Simulation summary

compound; system; theory; remark; average bond length d_avg of O coordinated to 4 metal atoms at the surface with lower E_vac [Å]; Bader charge averaged over O sites bound to 4 cations on the face of lower vacuum level [e]; average bond length d of OH with 2 cation neighbors on the lower-vacuum-level side [Å]; average Bader charge q(OH) at sites with 2 nearest-neighbour cations on the face of lower vacuum level [e]
freestanding (001)-oriented monoclinic Hf0.5Zr0.5O2 (P21/c) thin film with a thickness of 6 cation layers; hafnium and zirconium occupying alternate planes, 1 HCl added to each face of the 27 Å² cell; r2SCAN+rVV10; "not checked against measurements; sensitive to the arrangement of H"; 2.20; -1.35; 2.13; -0.67